Calculated properties

Within r2SCAN+rVV10, Tl₄Y₃NpS₈ (R3̄m) is found to have an absolute value of the spin moment μS at the Np site (SOC included) of 3.42 Bohr magnetons.
Within r2SCAN meta-GGA, Sc₁₀Ge₆C (P3̄1m) is found to have a calculated bandgap of 0.00 eV.
Within r2SCAN+rVV10, Rb₂As₂P (Fmmm) is found to have a me* along c of 0.32 m_e, an electron effective mass me* along the b direction of 1.1 m_e and an electron mass parallel to the a-axis of 1.8 m_e.
Sr2PdHfO6 (P21/c) was studied in r2SCAN meta-GGA, where its bulk modulus K equals 173 GPa.
FrHg₃F₉ (P6/mmm) was studied in r2SCAN meta-GGA, where its ħω_p equals 2.82 eV, its rms band velocity at the Fermi level equals 4.41 ×10⁵ m/s, its product of electrical resistivity ρ and carrier mean free path λ equals 27.8 ×10⁻¹⁶ Ω m², its lowest plasma frequency ωp equals 2.46 eV, its max. plasma freq. equals 3.44 eV and its electrical resistivity times electron mean free path (ρ·λ) for transport along the best axis equals 20.1 ×10⁻¹⁶ Ω m².
Within r2SCAN meta-GGA, HfZr₂Au (P4/mmm) is found to have a bulk modulus K of 119 GPa.
NiTi₃Te₆ (R3̄) was studied in r2SCAN meta-GGA, where its mean Bader atomic volume of nickel equals 13.0 Å3, its mean Bader atomic volume of titanium equals 11.2 Å3 and its mean Bader atomic volume of tellurium equals 33.2 Å3.
Pu (P6₃/mmc) was studied in r2SCAN meta-GGA, where its interband part of Im ε(ω) at a photon energy of 3 eV equals 21 and its interband part of Im ε(ω) at a photon energy of 5 eV equals 7.9.